First-principles data

LaAuSb (lanthanum gold antimonide) [P63/mmc] was studied in r²SCAN+rVV10, where its ΔHf equals -1.11 eV atom⁻¹. CoFeO(AsO4) [C2/c] was studied in r²SCAN+U, where its ΔHf equals -1.50 eV atom⁻¹. Within r²SCAN+rVV10, MnSeI [Pmmn] is found to have a ΔHf of -0.68 eV atom⁻¹. Within r2SCAN, intermetallic Os5Al4 [I4/mmm] is found to have a ΔHf of -0.37 eV atom⁻¹. Within HSE06, KY2CuS4 (potassium yttrium copper sulfide) [Cmcm] is found to have a ΔHf of -1.87 eV atom⁻¹. Na2MgC4 (sodium magnesium carbide) [I-4m2] was studied in r2SCAN, where its ΔHf equals 0.27 eV atom⁻¹. Within r2SCAN, Na4CoO3 (sodium cobalt oxide) [Cc] is found to have a ΔHf of -1.30 eV atom⁻¹. K4Mn3O8 (potassium manganese oxide) [Pn-3m] was studied in r²SCAN+U, where its ΔHf equals -1.74 eV atom⁻¹.